HISS gives TaTiMo2Si4 (Pm) an electronic density of states near the Fermi level (within about 0.2 eV) of 0.315 states/eV per atom.
rev-vdW-DF2 predicts that ordered NbSe1.75S0.25 (P3m1) (remark: doubtful: it includes the strain energy of another functional's geometry) has a heat of formation of -0.87 eV atom⁻¹.
LDA predicts that Zn3Si (Cmmm) has an atomic volume of 14.0 Å^3/atom.
r²SCAN gives BaY2S3 (P-3m1) an intrinsic resistivity at 300 K of 28.0 μΩ·cm.